Q: What does r2SCAN meta-GGA give for a Ga atom (bonded to 4 O; 3.86 Å from the defect) at interstitial H (charge -1; as H on metal; nearest metals Zn at 1.7 Å, In at 1.8 Å, Ga at 2.9 Å, Zn at 3.0 Å and In at 3.2 Å) in amorphous InGaZnO4 (remark: not checked against measurements; a learned potential made the glass; usually not the lowest form at this charge; includes a lasting rearrangement of the glass; without the cell's charged background, about 0.2 eV higher per unit of positive charge; with the core hole its sign may differ)?
A: The Ga 1s binding energy shift in the initial-state approximation, relative to the Ga mean in the pristine film is -0.05 eV and the Ga 1s BE shift (initial state only, same atom, defective minus pristine) is -0.04 eV.

Q: What does r²SCAN+rVV10 give for the etch step (*O)3Si(OH) + HCl(g) → (*O)3SiCl + H2O(g) (HCl replacing OH) on silanol-terminated alpha-cristobalite SiO2 (101) surface, 4.9 OH nm⁻², all single silanols (cell area 1.63 nm²) (remark: not checked against measurements)?
A: The initial-state adsorption energy E_ads (negative values indicate binding) is -0.44 eV, the net reaction energy including product desorption, relative to the separated reactants is 0.30 eV, the lowest reaction energy found among the sites, separated reactants to separated products is 0.20 eV, the reaction energy to the adsorbed products, referenced to the separated reactants, excluding desorption is -0.09 eV and the energy to desorb the gaseous product is 0.39 eV.

Q: What does r²SCAN+rVV10//rev-vdW-DF2 give for the reaction Ru(Me-amd)(CO)* → Ru(CO)* + Me-amd* on Ru(10-15) (Me-amd: N,N'-dimethylacetamidinate) (remark: the same calculation in rev-vdW-DF2 missed its lab check)?
A: The forward activation barrier from the adsorbed reactant is 0.53 eV.

Q: What does r²SCAN+rVV10 give for a vacuum-separated HfO2 (011) slab containing 8 cation planes and constructed from the non-centrosymmetric orthorhombic structure (space group Pca2_1) (polarization axis c, -1.5% applied biaxial strain, adsorbate-free, faces identified by their as-cleaved polarity) (remark: this method missed its lab check; the film left that phase as it relaxed, and what it became depends on the search)?
A: The cation layer 1–2 spacing change vs. bulk (layer 1 at the positive polar face) is -34.7 %, the cation layer 2–3 spacing change vs. bulk (layer 1 at the positive polar face) is 38.4 %, the cation layer 3–4 spacing change vs. bulk (layer 1 at the positive polar face) is -27.2 %, the cation layer 4–5 spacing change vs. bulk (layer 1 at the positive polar face) is 33.3 %, the cation layer 5–6 spacing change vs. bulk (layer 1 at the positive polar face) is -27.2 % and the cation layer 6–7 spacing change vs. bulk (layer 1 at the positive polar face) is 38.4 %.